First-principles data

r2SCAN gives a Ga atom (bonded to 5 O at 1.84 to 2.27 Å) in low-density a-InGaZnO4 (ρ = 5.53 g/cm³) (defect-free, quenched sample 1) (remark: such values missed their lab check; a learned potential made the glass) a quadrupole coupling C_Q of ⁷¹Ga of -20.7 MHz and a field-gradient asymmetry η of 0.56.
r2SCAN+rVV10 predicts that the band of the bend of OH bonded to Si (mixed with the motion of the slab's own bonds; the 2nd highest in wavenumber of 3 such; one mode per cell) at the reacting site before the step Hf-O-H* + ZrCl4 → Hf-O-ZrCl3* + HCl (earlier: HfCl4 binds at O-H and loses Cl as HCl, then H2O replaces the grafted group's Cl with OH, releasing HCl (three times)) on α-cristobalite SiO2(101) slab bearing 4.9 single silanols (≡Si-OH) per square nanometer of surface (1.6 nm² cell) (remark: such values missed their lab check in r2SCAN+rVV10) has a harmonic wavenumber of 986 cm-1.